Simulation summary

DFT-r2SCAN predicts that rhombohedral Ga4InP2As3 (R3m, No. 160) has a calculated bandgap of 1.0 eV.
DFT (LDA) gives Mg2PbZnSe4 (I-42m) (remark: without LO-TO splitting) a highest optical phonon frequency at Γ of 288 cm^-1.
HISS gives monoclinic PoCl (C2/m, No. 12) ((001) plane strained biaxially by +2.25%) a calculated bandgap of 1.2 eV.
RS-DDH gives monoclinic ordered Si1.5Ge0.5C3 (Cm, No. 8) ((100) plane strained biaxially by +1.5%) a calculated smallest direct gap of 1.707 eV.